Na3AlAsP (C2/m) was studied in vdW-DF-C09, where its alloy formation enthalpy from the Ibam parent compounds Na₃AlAs₂ and Na₃AlP₂ equals 1.264 meV atom⁻¹.